First-principles data

Task: estimate the HSE06 on r2SCAN+rVV10 geometries result for zinc-blende-type Al$_{0.67}$Sc$_{0.33}$N alloyed with La at a cation fraction of 2.08% (stress-free, one quasi-random Al31Sc16LaN48 cell) (remark: not checked against measurements).
Answer: highest occupied level relative to that of the wurtzite phase, aligned at the anions 0.31 eV and conduction-band offset relative to the wurtzite phase, aligned at the anions -0.54 eV

Task: estimate the unimolecular rate theory on PBE0-D3(BJ) result for gaseous Mo(C6H6)(CO)3 (10 Pa in 100 Pa of N2) (remark: the same calculation in ωB97M-V missed its lab check on main-group rates).
Answer: lg(k$_{upper}$ / s⁻¹) at 100 °C, one-step unimolecular decomposition, sum over channels -14.1, lg(k$_{upper}$ / s⁻¹) at 200 °C, one-step unimolecular decomposition, sum over channels -7.2, lg(k$_{upper}$ / s⁻¹) at 300 °C, one-step unimolecular decomposition, sum over channels -2.7, lg(k$_{upper}$ / s⁻¹) at 400 °C, one-step unimolecular decomposition, sum over channels 0.4 and conservative (lower-bound) decomposition temperature, total one-step unimolecular rate of 0.01 s⁻¹ 320 °C

Q: What does harmonic transition-state theory on RPBE//rev-vdW-DF2 give for the formation of CH$_{3}$* and SiI$_{2}$* from SiI$_{2}$CH$_{3}$* on (021)-oriented C49-TiSi$_{2}$ with silicon termination (axis convention a < c < b) (remark: further bonds break past the saddle)?
A: The 200 °C forward rate constant, log10(k/s⁻¹) is -5.7, the 300 °C forward rate constant, log10(k/s⁻¹) is -2.4 and the 400 °C forward rate constant, log10(k/s⁻¹) is -0.2.

Q: What does HSE06 (partly with r2SCAN force constants) + T-matrix and Boltzmann transport give for Zr on Mg's site in MgO (Fm-3m) (charge +2, no free-carrier scattering) (remark: the same calculation in r2SCAN missed its lab check on dopants that give free carriers; the defect's scattering is probably a little low)?
A: The k$_{L}$ (300 K, defect conc. 1e17 cm⁻³) is 54.8 W/m·K, the phonon thermal conductivity at room temperature and a defect density of 1 × 10¹⁸ cm⁻³ is 54.6 W/m·K, the 300 K lattice thermal conductivity at a defect density of 1E19 cm-3 is 52.3 W/m·K, the phonon thermal conductivity at room temperature and a defect density of 1 × 10²⁰ cm⁻³ is 40.1 W/m·K and the phonon thermal conductivity at room temperature and a defect density of 1 × 10²¹ cm⁻³ is 19.3 W/m·K.

Task: estimate the harmonic transition-state theory on r2SCAN+rVV10//rev-vdW-DF2 result for *Al(CH$_{3}$)$_{3}$Br + *ScBr$_{2}$ → *Al(CH$_{3}$)$_{2}$Br + *Sc(CH$_{3}$)Br$_{2}$ on the mixed Al/Sc-terminated Al$_{3}$Sc(111) surface (remark: the same calculation in rev-vdW-DF2 missed its lab check on barriers; an adsorbate has partly split; the saddle is only one stage's, and another may be higher; DFT didn't follow the whole path).
Answer: 200 °C forward rate constant per site at unit coverages, log10(k/s⁻¹) 10.2, 300 °C forward rate constant per site at unit coverages, log10(k/s⁻¹) 10.6 and 400 °C forward rate constant per site at unit coverages, log10(k/s⁻¹) 10.8

Task: estimate the r2SCAN+rVV10 result for the reaction Al-O + CH3OH → Al-OCH3 + H-O of one molecule with one Al-O bond in amorphous Al2O3 (at one 1.91 Å bond picked as typical, with the attacked Al bonded to 5 O, and the leaving O to 4 Al at angles of 91°, 92° and 156° to the bond, with the molecule beside it, before it reacts) (remark: a learned potential made the glass; other bonds change too).
Answer: Al–O distance for the scissile bond (attacked to departing atom) 1.85 Å, Al···O separation of the attacked centre and the guest molecule's O 1.97 Å, distance of the transferred hydrogen atom from the molecule's oxygen atom 0.99 Å and O(leaving)–H(transferred) distance 3.03 Å

Q: What does LDA on r2SCAN+rVV10 geometries give for a shorted capacitor of tetragonal (P4mm) PbTiO3 (001) between Ni-ended NiAl(001) electrodes (17 cation planes thick, ending in TiO2, CsCl-type NiAl strained to fit the film, abrupt single-domain model) (remark: the same calculation in r2SCAN+rVV10 missed its lab check; carriers spilled into the film in r2SCAN+rVV10, so barriers and fields reflect a pinned band edge, not the interface; includes any change in the interface's bonding)?
A: The electron barrier with polarization pointing away from the electrode minus that with it pointing toward the electrode is 0.94 eV.

Task: estimate the r2SCAN+rVV10 result for a free-standing (001) film of 6 cation layers cut from monoclinic (P21/c) Hf0.5Zr0.5O2 (Hf and Zr in alternate planes, with 1 NH3 taken up on each face per 27 Å² cell) (remark: not checked against measurements; sensitive to the arrangement of H).
Answer: average Bader charge per cation in cation layer 1 from the higher-E$_{vac}$ surface 2.62 e, average Bader charge per cation in cation layer 2 from the higher-E$_{vac}$ surface 2.66 e, average Bader charge per cation in cation layer 3 from the higher-E$_{vac}$ surface 2.66 e, average Bader charge per cation in cation layer 4 from the higher-E$_{vac}$ surface 2.66 e, average Bader charge per cation in cation layer 5 from the higher-E$_{vac}$ surface 2.66 e and average Bader charge per cation in cation layer 6 from the higher-E$_{vac}$ surface 2.61 e